First-principles data

formula, symmetry, theory, softest optical mode frequency at q = 0 (negative if unstable) [1/cm]
Ti2NbWC3, Cm, PET-OMat-S (machine-learned potential), 156.1
NaBaAgTiS4, I-4, DFT (PBEsol), 38.06
Nb5CoSi2, P-4m2, PET-OMat-S (machine-learned potential), 93.64
K2InBiI6, R3, DFT-LDA, 27.35
GdOH, R-3m, MACE-MPA-0 (machine-learned potential), 96.99
RuRhNiIr, Cmm2, PET-OMat-S (machine-learned potential), -151.3
Zr8NiRuGa2, P422, DFT (PBEsol), 47.11
Ti2TaAlIr4Ru8, Fmm2, MACE-MPA-0 (machine-learned potential), 59.73
Sr4Pt3P, Pmm2, HSE06 hybrid DFT, 36.77
Ru3Ni, Pmm2, MACE-MPA-0 (machine-learned potential), 110.4
Rb2MgCl2Br2, I4/mmm, DFT (PBEsol), 47.97
In2Ga2AsSb3, R-3m, SevenNet-0 (machine-learned potential), 30.12
BaGdFe4O7, I-4, MACE-MPA-0 (machine-learned potential), -31.49
Cd3Hg3Se5Te, P3m1, DFT (PBEsol), 16.22
TaIrCu4, F-43m, HSE06 hybrid DFT, 89.11
Ti3GeO, Cmcm, SevenNet-l3i5 (machine-learned potential), 104.9